Simulation summary

Crystal & Symmetry & System & Theory & Remark & Result \\
\hline
hafnium(III) nitride & No. 225 & interstitial Ru & optB86b-vdW on r²SCAN geometries & not checked against measurements; it pushes an atom of N off its site & E$_{sol}$(Ru) vs. bulk Ru 9.28 eV \\
an extra Bi atom in amorphous SiO2 & - & charge 0, mean over cells' lowest sites & HSE06 on r²SCAN geometries & not checked against measurements; a learned potential made the glass & solution energy relative to a free bismuth atom 0.32 eV \\
interstitial Mg atom in organosilicate glass (SiCOH) with 25% CH$_{2}$ bridges & - & charge state q = +2, electron chemical potential at midgap, average over the cells' most stable sites & r²SCAN+rVV10 on r²SCAN geometries & not checked against measurements; the glass is a bond-switching model & insertion energy relative to bulk Mg 0.97 eV; solution energy relative to a free magnesium atom -0.85 eV \\
tantalum(IV) carbide & No. 225 & Ta-site Mo, rich limits from the elemental reference phases or the onset of spontaneous vacancy formation, neglecting secondary compound phases & optB86b-vdW on r²SCAN geometries & not checked against measurements & heat of solution of bulk molybdenum at the Ta-rich limit 0.72 eV; heat of solution of bulk molybdenum at the C-rich limit 0.12 eV \\
pentatitanium trisilicide & No. 193 & Ti-site Na, lowest-energy inequivalent site & optB86b-vdW on r²SCAN geometries & not checked against measurements & Na impurity formation energy, referenced to bulk Na and bulk Ti 2.81 eV \\
PSG with a cation fraction P/(P + Si) of 1/9 (model Si$_{32}$P$_{4}$O$_{74}$) & - & one NO molecule, lowest-energy site in one cell, centered 3.12 Å from the nearest atom of the pristine glass, shortest O–O contact 3.08 Å & PBE0-D3(BJ) on r²SCAN+rVV10 geometries & not checked against measurements; the glass is a bond-switching model; the search can miss sites where the gas takes an electron or reacts & insertion energy (from the gas phase, negative when bound) -0.33 eV \\
IrSi & Pnma & C trapped at a vacancy of Ir, C next to 3 Si and 1 Ir, including the vacancy's formation, C taken from diamond, removed Ir referred to the pure element & r²SCAN+rVV10 on rescaled r²SCAN geometries & not checked against measurements & heat of solution without zero-point correction 3.93 eV \\
additional copper atom in the amorphous ZnSnO$_{3}$ matrix & - & charge state q = -1, electron chemical potential at midgap, average over the cells' most stable sites & HSE06 on r²SCAN geometries & not checked against measurements; a learned potential made the glass; charge or spin leaves the guest in some cells; an electronic state is unsure & solution energy relative to a free copper atom -1.30 eV \\
vitreous Si$_{2}$N$_{2}$O & - & one triplet O2 molecule, lowest-energy site in one cell, centered 2.31 Å from the nearest atom of the pristine glass, shortest O–O contact 2.48 Å & PBE0-D3(BJ) on r²SCAN+rVV10 geometries & not checked against measurements; a learned potential made the glass; the search can miss sites where the gas takes an electron or reacts & insertion energy (from the gas phase, negative when bound) 0.64 eV \\
ruthenium monosilicide & No. 221 & interstitial Cl, lowest-energy site, Cl coordinated by 2 Si and 4 Ru, Cl from HCl with H$_{2}$ as by-product & r²SCAN & not checked against measurements; the small cell strains the interstitial, raising its energy & heat of solution without zero-point correction 9.83 eV; ZPE-corrected solution energy 9.83 eV \\
an extra Tl atom in hydrogenated amorphous silicon carbonitride (SiCN:H) with 39% H & - & charge +3, Fermi level at mid-gap, mean over cells' lowest sites & HSE06 on r²SCAN geometries & not checked against measurements; the glass is a bond-switching model; this method may prefer other sites & solution energy relative to a free thallium atom 3.71 eV \\
copper dialuminide & No. 140 & Al-site Ag & r²SCAN & not checked against measurements & Ag impurity formation energy, referenced to bulk Ag and bulk Al 0.65 eV \\
densified a-SiO$_{2}$ & - & one NH3 molecule, deepest energy well in a single cell, centered 2.37 Å from the closest atom of the undisturbed matrix, with a closest contact of 2.05 Å between N and Si & r²SCAN on r²SCAN+rVV10 geometries & not checked against measurements; the glass is a bond-switching model & insertion energy (from the gas phase, negative when bound) -0.35 eV \\
single Li interstitial in densified amorphous SiO$_{2}$ & - & charge state q = +1, electron chemical potential at midgap, average over the cells' most stable sites & r²SCAN & not checked against measurements; the glass is a bond-switching model & insertion energy relative to bulk Li -1.95 eV; solution energy relative to a free lithium atom -3.53 eV \\
titanium(III) nitride & No. 225 & N-site Si, rich limits from the elemental reference phases or the onset of spontaneous vacancy formation, neglecting secondary compound phases & optB86b-vdW on r²SCAN geometries & not checked against measurements & heat of solution of bulk silicon at the Ti-rich limit 3.85 eV; heat of solution of bulk silicon at the N-rich limit 6.36 eV \\
single In interstitial in borosilicate glass containing four B per 15 Si atoms & - & charge state q = +3, electron chemical potential at midgap, average over the cells' most stable sites & DD-PBE0 on r²SCAN geometries & not checked against measurements; the glass is a bond-switching model & solution energy relative to a free indium atom 3.29 eV \\
rhenium & No. 194 & substitutional Ti atom & RPBE on r²SCAN geometries & not checked against measurements & E$_{sol}$(Ti) vs. bulk Ti 0.26 eV \\
additional ruthenium atom in the amorphous Al$_{3}$O$_{3}$N matrix & - & charge state q = +1, electron chemical potential at midgap, average over the cells' most stable sites & DD-PBE0 on r²SCAN geometries & not checked against measurements; a learned potential made the glass & solution energy relative to a free ruthenium atom -2.24 eV \\
additional iridium atom in the amorphous Ti$_{47}$N$_{33}$O$_{20}$ matrix & - & inserted into the largest voids, then relaxed, average over sites & RPBE on r²SCAN geometries & not checked against measurements; a learned potential made the glass & insertion energy relative to bulk Ir 1.57 eV \\
NiSi & Pnma & P trapped at a vacancy of Ni, P next to 5 Ni and 3 Si, one Si atom moved from its own site to a site of Ni, including the vacancy's formation, P taken from P2 gas, removed Ni referred to the pure element & PBEsol on rescaled r²SCAN geometries & not checked against measurements & heat of solution without zero-point correction 1.56 eV; solution energy including r2SCAN zero-point energy 1.60 eV \\
additional sodium atom in the amorphous Ta$_{2}$N matrix & - & inserted into the largest voids, then relaxed, average over sites & RPBE on r²SCAN geometries & not checked against measurements; a learned potential made the glass; the glass settled further at some sites & insertion energy relative to bulk Na 1.58 eV \\
fluorosilicate glass (SiOF) with 7% F (modelled as Si36F8O68) & - & one H2O molecule, at one cell's lowest site, centred 2.85 Å from the nearest atom of the undisturbed glass, closest contact H to F 1.93 Å & PBE0-D3(BJ) on r²SCAN+rVV10 geometries & not checked against measurements; the glass is a bond-switching model & insertion energy (from the gas phase, negative when bound) -0.42 eV \\
additional rubidium atom in the amorphous InGaZnO$_{4}$ matrix & - & charge state q = +1, electron chemical potential at midgap, average over the cells' most stable sites & r²SCAN+rVV10 on r²SCAN geometries & not checked against measurements; a learned potential made the glass & insertion energy relative to bulk Rb -2.57 eV; solution energy relative to a free rubidium atom -3.39 eV \\
extra Ca atom in ordinary-density amorphous SiO$_{2}$ built by bond switching & - & charge state q = 0, lowest-energy site per supercell, averaged over supercells & r²SCAN & not checked against measurements; the glass is a bond-switching model & insertion energy relative to bulk Ca -0.68 eV; solution energy relative to a free calcium atom -2.79 eV \\